DFT results

GGA-PBEsol gives Ti3Co2PtSi3 [Cm] (+3% uniaxial strain along [001], other dimensions held) an electronic DOS in a window of about ±0.2 eV centered on the Fermi energy of 0.714 states/eV per atom, an elastic strain energy of 8.556 meV/atom and an applied uniaxial stress (σ > 0 for tension) of 6.448 GPa.

r2SCAN+D3(BJ) gives trigonal Se₄Te₂VW₂ [P3m1] ((0001) in-plane biaxial strain of -3%) an electronic DOS in a window of about ±0.2 eV centered on the Fermi energy of 0.181 states/eV per atom, a spin polarization ratio near the Fermi energy of -90.91 % and a largest on-site spin moment of 1.003 μ_B.